Simulation summary

Crystal, Symmetry, Case, Theory, Result
GaN, #186, "ordered alloy formed by replacing 1 out of every 8 Ga atoms with Mg, wurtzite-type, modeled with an uncharged Ga₇MgN₈ cell in space group P3m1", DFT-PBEsol, mean a-axis lattice parameter in terms of the host cell 3.202 Å; mean c lattice constant per host cell 5.220 Å
Ru, #194, "ordered alloy formed by replacing 1 out of every 16 Ru atoms with As, P6̄m2 Ru₁₅As simulation cell, zero net charge", DFT-r2SCAN, mean a-axis lattice parameter in terms of the host cell 2.710 Å; mean c lattice constant per host cell 4.267 Å
Mo, #229, "ordered alloy formed by replacing 1 out of every 16 Mo atoms with Ta, Mo₁₅Ta (Pm-3m), neutral cell", DFT-r2SCAN, mean a-axis lattice parameter in terms of the host cell 3.160 Å